Computed values

tetragonal K$_2$LaNb$_5$O$_{15}$ (space group P4/mbm, no. 127) (under biaxial strain of -1.2% in the (001) plane) was studied in DFT (r2SCAN), where its electron band mass equals 0.75 mₑ. Within DFT (PBEsol), tetragonal tungsten trioxide (space group P$\bar{4}$2$_1$m, no. 113) (under biaxial strain of +1.5% in the (110) plane, other dimensions fixed) (remark: doubtful) is found to have an electron band mass of 0.35 mₑ. In the lab, unstrained WO3 (P21/c) shows an electron mass of 0.9 m_e (298 K, approximate value). monoclinic germanium dioxide (space group C2/m, no. 12) (-0.5% uniaxial deformation along [001]) was studied in DFT (PBEsol), where its electron band mass equals 0.54 mₑ. Within GLLB-SC, tetragonal CaInAlSe$_4$ (space group I$\bar{4}$, no. 82) is found to have an electron band mass of 0.35 mₑ. Within DFT (r2SCAN), Li3NbO4 (space group I-42m) (remark: doubtful) is found to have an electron band mass of 2.96 mₑ. cubic strontium oxide (space group Pm$\bar{3}$m, no. 221) was studied in DFT-LDA, where its electron band mass equals 0.47 mₑ. Experimentally, SrO (Fm-3m) has an electron mass of 0.77 m_e (polaron, Hall mobility). zinc metagermanate ilmenite (under +2.25% shear between [0001] and [1$\bar{1}$00]) was studied in DFT (r2SCAN), where its electron band mass equals 0.25 mₑ. triclinic ordered Si$_{0.5}$Ge$_{1.5}$N$_2$O (space group P1, no. 1) (under biaxial strain of +3% in the (001) plane) was studied in DFT (PBEsol), where its electron band mass equals 0.36 mₑ.